dimolybdenum carbide (Pbcn, orthorhombic), H at a vacancy trap on the Mo sublattice, H coordination: 3 Mo + 1 C, incl. E_f of the Mo vacancy, μ_H from H₂(g), μ_Mo from elemental Mo | PBEsol on rescaled r2SCAN geometries (remark: not checked against measurements) | solution energy without ZPE correction: 2.58 eV | ZPE-corrected solution energy (ZPE from r2SCAN): 2.63 eV
layer of I adatoms on the (111) surface of Rh, surface cell area 1.01 nm² | RPBE//rev-vdW-DF2 | mean reaction energy per adsorbate for forming the adlayer from I2(g), at 7.0 nm⁻²: -1.14 eV | mean reaction energy per adsorbate for forming the adlayer from I2(g), at 7.9 nm⁻²: -0.91 eV | mean reaction energy per adsorbate for forming the adlayer from I2(g), at 8.9 nm⁻²: -0.62 eV